Sr$_2$Ga$_2$Sn$_3$ in C2/m
functional: DFT (r2SCAN)
calculated E$_g$^SOC: 0.00 eV

Zr$_5$AlPb$_3$ in P6$_3$/mcm
functional: DFT (r2SCAN)
calculated E$_g$^SOC: 0.00 eV

HfTiAl$_2$ in P4/mmm
functional: DFT (r2SCAN)
calculated E$_g$^SOC: 0.00 eV

SnP2 in Pa-3
functional: hybrid DFT (HSE06)
calculated E$_g$^SOC: 0.00 eV